Calculated properties

We ran PBEsol+D3(BJ) on B8P6SbAs [#38] (remark: doubtful: it includes the strain energy of another functional's geometry) and found that its energy of mixing from B4P3As and B4P3Sb in the I-42m structure is 6.849 meV/atom.